Computed values

cubic zirconium disulfide (ZrS2) in Fd-3m by r2SCAN → Poisson's ratio (Hill average) 0.224, longitudinal speed of sound in a polycrystal 4.838 km/s, transverse speed of sound in a polycrystal 2.885 km/s, elastic Debye temperature 330.4 K